[ωB97X-D3(BJ)] the transition state of the gas-phase ligand exchange SiH(N(CH3)2)3 + BH3 → SiH2(N(CH3)2)2 + BH2N(CH3)2, singlet path: magnitude of the imaginary frequency = 145 cm-1, Si-B distance (additional bond between the two reactants) = 2.39 Å, Si-B Mayer bond order (additional bond between the two reactants) = 0.23, total Hirshfeld charge on the first reactant's atoms = 0.15 e